First-principles data

Within RPBE, Al at the Σ9 (111)/(-1-15)[1-10] asymmetric tilt grain boundary in fcc Cu (1.0 solute atoms per nm²) (remark: the same calculation in r2SCAN missed its lab check; a lower structure may exist) is found to have a min. E_seg, E(most stable segregation site) − E(most stable site in bulk Cu) of -0.09 eV.